Calculated properties

Calculations on Pd_Al in NiAl(110) (Al/Ni-terminated, site depth 4.2 Å) with rev-vdW-DF2 yield a perpendicular height of palladium measured from the outermost atoms of the clean surface of -4.16 Å, a Pd off-centering distance of 0.01 Å, a Pd–Ni nearest-neighbour distance of 2.61 Å, a Pd–Al nearest-neighbour distance of 2.79 Å, a net charge on palladium (Bader partitioning) of -0.79 e and a maximum atomic displacement d_max in the host of 0.15 Å.
With rev-vdW-DF2, we obtain for Pd_Si in NiSi(111) (Ni/Si-terminated, site depth 4.9 Å) (shortest axis b, longest axis c) a perpendicular height of palladium measured from the outermost atoms of the clean surface of -4.73 Å, a Pd off-centering distance of 0.24 Å, a Pd–Si nearest-neighbour distance of 2.48 Å, a Pd–Ni nearest-neighbour distance of 2.52 Å, a net charge on palladium (Bader partitioning) of -0.38 e and a maximum atomic displacement d_max in the host of 0.45 Å.
With rev-vdW-DF2, we obtain for Pd in place of one Mo atom 3.1 Å below the Si-terminated tetragonal MoSi2(112) surface a perpendicular height of palladium measured from the outermost atoms of the clean surface of -3.21 Å, a Pd off-centering distance of 0.14 Å, a Pd–Si nearest-neighbour distance of 2.54 Å, a net charge on palladium (Bader partitioning) of -0.68 e and a maximum atomic displacement d_max in the host of 0.27 Å.
With rev-vdW-DF2, we obtain for Pd in place of one Ir atom 2.2 Å below the Ir(111) surface a perpendicular height of palladium measured from the outermost atoms of the clean surface of -2.19 Å, a Pd off-centering distance of 0.01 Å, a Pd–Ir nearest-neighbour distance of 2.73 Å, a net charge on palladium (Bader partitioning) of 0.05 e and a maximum atomic displacement d_max in the host of 0.05 Å.